Computed values

Calculations on BeZnTe₂ in Cm, No. 8 with GGA-PBEsol yield a formation energy of -0.36 eV per atom.

With GGA-PBEsol, we obtain for the (010) surface of CrZrTaC3 in Imm2 (6.7 Å film) a net magnetic moment of 0.17 μB per atom.

With HSE, we obtain for neutral V_Se (site 2 of 2) in a sheet of Zr₃S₂Se₄ (27-atom cell) an ionization potential of 5.02 eV.

With HSE, we obtain for neutral Clᵢ in CsCaMnCl₆ in C2, No. 5 (27-atom cell) a calculated gap between filled and empty levels of 1.420 eV, a net spin moment of the cell of 11 μB and a largest spin moment on one atom of 3.840 μB.